Si on the Ta site at the (11-21) twin boundary in WC-type TaN, substitutional at the most open Ta site, one solute per 0.66 nm² by r²SCAN (remark: not checked against measurements) => bulk-to-segregation-site energy difference for the solute, substitutional in bulk TaN as reference (negative = exothermic segregation) -2.87 eV
Cu (Fm-3m, no. 225), Co_Cu + N_i defect complex, 108-site supercell, pair separation 3.12 Å, 3 common host neighbors, N coordinated by 6 Cu by r²SCAN (remark: a lower filling of the d orbitals may be missing) => local magnetic moment on Co 1.89 Bohr magnetons, local magnetic moment on N 0.01 Bohr magnetons
(Al, Mo):HfO2, antipolar orthorhombic Pbca, Al/(all cations) = 12.5%, Mo/(all cations) = 6.25%, cell and ions relaxed to zero stress, single Hf26Al4Mo2O64 SQS cell by r²SCAN (remark: not checked against measurements) => ΔE relative to the polar Pca2_1 phase 35.2 meV per formula unit
ordered Mg0.75Cd0.25Te (P-43m, no. 215), interstitial As, alloy with ordered site occupancies by DD-RSH-CAM (remark: a lower state may be missing; a further charge may be stable; this method missed its lab check) => lowest thermodynamically stable charge state -1 e
initially bare Si0.5Ge0.5(100), with buckled dimers (p(2×2)), after adsorbing 4.9 HF per nm², removal of one surface atom as GeF4(g), 1.23 nm² cell by HSE06//r²SCAN+rVV10 (remark: not checked against measurements; a rebuilt layer, which a real surface needn't reach; an upper bound; one random arrangement of the alloy) => ΔE_removal at the most favorable site found, with any ligands drawn from the surface 6.64 eV
amorphous multicomponent oxide with In, Ga and Zn cations in a mole ratio of 2:1:1, O atom (bonded to 3 In and 1 Zn; 3.54 Å from the defect) at an O vacancy (charge 0; the missing O was bonded to 2 In, 1 Ga and 1 Zn; nearest metals Ga at 2.2 Å, Zn at 2.2 Å, In at 2.3 Å, In at 2.6 Å and In at 3.0 Å) by r²SCAN (remark: not checked against measurements; a learned potential made the glass; includes a lasting rearrangement of the glass; with the core hole its sign may differ) => initial-state oxygen 1s core-electron binding energy minus its mean value in the film without defects -0.41 eV, initial-state O 1s core-level shift (CLS) from the same atom's binding energy in the pristine structure -0.35 eV
gaseous SiCl3(NCO), name: trichloro(isocyanato)silane by G0W0@ωB97X-D3(BJ)//ωB97X-D3(BJ) => E_B of occupied level 7 (numbered from the HOMO, degenerate levels grouped) 16.8 eV, E_B of occupied level 8 (numbered from the HOMO, degenerate levels grouped) 16.9 eV, E_B of occupied level 9 (numbered from the HOMO, degenerate levels grouped) 18.1 eV
wurtzite Zn0.67Mg0.33O(0001) capacitor with short-circuited Au(111) electrodes, monodomain ferroelectric 8 cation layers thick, fcc Au strained to be commensurate with it, less abundant cation ordered into zigzag chains, sharp interfaces by r²SCAN+rVV10 (remark: not checked against measurements; an electrode reconstructed) => normalized out-of-plane polarization P/P_bulk in the middle of the film 97 %